DFT results

OH-terminated m-ZrO2(-111) (4.5 bridging OH nm⁻²), C atom (bonded to H, 2 C and Ru; one of 5 alike) of intact adsorbed RuCpEt(CO)2, coverage 0.75 per nm² | r2SCAN+rVV10 | interatomic distance between bonded C and H atoms 1.08 Å | lower end of the C–C bond-length range 1.42 Å | maximum bond distance r_max(C–C) 1.43 Å | interatomic distance between bonded C and Ru atoms 2.27 Å | z − z(top heavy atom of the adsorbate-free surface) 4.0 Å
low-cristobalite SiO2 (101) facet terminated by single silanols at 4.9/nm², C atom (in a molecule with no bond to the surface; bonded to 3 H and C; one of 3 alike) of intact adsorbed tBuNHNH2, coverage 0.61 per nm² | r2SCAN+rVV10 | interatomic distance between bonded C and H atoms 1.09 Å | bonded C–C distance 1.53 Å | z − z(top heavy atom of the adsorbate-free surface) 3.5 Å
bare hexagonal La2O3(0001), C atom (bonded to H, 2 C and Hf; one of 5 alike) of intact adsorbed HfCp(NMe2)3, coverage 0.83 per nm² | r2SCAN+rVV10 | interatomic distance between bonded C and H atoms 1.08 Å | lower end of the C–C bond-length range 1.40 Å | maximum bond distance r_max(C–C) 1.42 Å | interatomic distance between bonded C and Hf atoms 2.63 Å | z − z(top heavy atom of the adsorbate-free surface) 4.9 Å
pristine surface of amorphous Al2O3, C atom (bonded to 3 H and Ga; one of 2 alike) of intact adsorbed GaMe3, coverage 0.90 per nm² | r2SCAN+rVV10 (remark: one small patch, and a learned potential made the glass; partly dissociated, with a bond stretched by over 18%; at best metastable, as a reacted form is lower) | interatomic distance between bonded C and H atoms 1.09 Å | interatomic distance between bonded C and Ga atoms 1.94 Å | z − z(top heavy atom of the adsorbate-free surface) 2.4 Å
chlorine-passivated Si(100)-2×1 surface with a single Cl on every dimer atom, C atom (in C4H11O3P; bonded to 2 H and 2 C; C-C 1.53 Å) of reacted BuPO3H2 (bonded to the surface, from which Cl came loose), coverage 0.42 per nm² | r2SCAN+rVV10 (remark: other products may be lower) | interatomic distance between bonded C and H atoms 1.09 Å | z − z(top heavy atom of the adsorbate-free surface) 2.7 Å
bare W(110), C atom (bonded to 2 H, N and C; one of 3 alike) of intact adsorbed Hf(NEtMe)4, coverage 0.67 per nm² | r2SCAN+rVV10 | interatomic distance between bonded C and H atoms 1.10 Å | interatomic distance between bonded C and N atoms 1.49 Å | bonded C–C distance 1.52 Å | z − z(top heavy atom of the adsorbate-free surface) 3.1 Å